{"formula": "Pd₃GeP₁₆F₄₈", "sg": "R3m", "xc": "r²SCAN+rVV10", "theoretical energy band gap [eV]": 1.28}